First-principles data

Rb3K3Hg3Te2Se [Imm2, orthorhombic], pressure: 3 GPa by r2SCAN+SOC -> calculated band-gap energy 1.96 eV